## Li2TiCl6 (space group R-3)
LDA results
remark: doubtful
electron effective mass: 3.13 m₀

## scandium vanadium oxide (ScVO$_4$) (space group Cmcm, No. 63)
r2SCAN results
electron effective mass: 1.17 m₀